First-principles data

* Sc4PdIn12 (space group Im-3m): r2SCAN meta-GGA shortest Pd–In distance 2.60 Å, d_NN(In–In) 3.03 Å, shortest Sc–In distance 3.24 Å
* Al₄Au₄Sr (space group No. 87): r2SCAN meta-GGA shortest Au–Al distance 2.56 Å, shortest Sr–Au distance 3.33 Å
* Cr₂Ge₃Ti₃ (space group No. 193): r2SCAN meta-GGA d_NN(Cr–Cr) 2.54 Å, shortest Ti–Ge distance 2.56 Å
* barium hafnium sulfide (space group No. 167): r2SCAN meta-GGA shortest Hf–S distance 2.52 Å, shortest Ba–S distance 3.17 Å
* Br₁₂Mn₃NaRb₄ (space group No. 229): r2SCAN+U+rVV10 shortest Mn–Br distance 2.54 Å, shortest Na–Br distance 2.80 Å, shortest Rb–Br distance 3.78 Å
* SrGdCuTe3 (space group Cmcm): r2SCAN+rVV10 shortest Cu–Te distance 2.63 Å, shortest Gd–Te distance 3.06 Å, shortest Sr–Te distance 3.33 Å
* Li3Sc2VO6 (space group P-1): r2SCAN+U shortest V–O distance 2.01 Å, shortest Li–O distance 2.05 Å, shortest Sc–O distance 2.09 Å
* Ir₂SnY₆ (space group No. 71): r2SCAN meta-GGA d_NN(Ir–Ir) 2.61 Å, shortest Y–Ir distance 2.74 Å, shortest Y–Sn distance 3.16 Å
* Al₃Au₂Ba (space group No. 63): r2SCAN meta-GGA shortest Au–Al distance 2.61 Å, d_NN(Al–Al) 2.68 Å, shortest Ba–Al distance 3.50 Å
* Ge₂K₂O₇Zr (space group No. 15): r2SCAN meta-GGA shortest Ge–O distance 1.73 Å, shortest Zr–O distance 2.08 Å, shortest K–O distance 2.69 Å
* Ti2GaN (space group R3m): r2SCAN meta-GGA shortest Ti–N distance 2.07 Å, shortest Ti–Ga distance 2.77 Å
* Ir₂Li₆O₇ (space group No. 2): r2SCAN meta-GGA shortest Li–O distance 1.91 Å, shortest Ir–O distance 1.98 Å
* Ba₈Nb₇O₂₄ (space group No. 156): r2SCAN meta-GGA shortest Nb–O distance 1.84 Å, shortest Ba–O distance 2.67 Å
* AuC₂GaNb₄ (space group No. 187): r2SCAN meta-GGA shortest Nb–C distance 2.17 Å, shortest Nb–Ga distance 2.83 Å, shortest Nb–Au distance 2.90 Å
* BaPtZn2P (space group I4mm): r2SCAN meta-GGA shortest Pt–P distance 2.46 Å, shortest Pt–Zn distance 2.58 Å, shortest Ba–P distance 3.25 Å
* Cu2ZnHfS4 (space group I-42m): r2SCAN meta-GGA shortest Cu–S distance 2.31 Å, shortest Zn–S distance 2.34 Å, shortest Hf–S distance 2.41 Å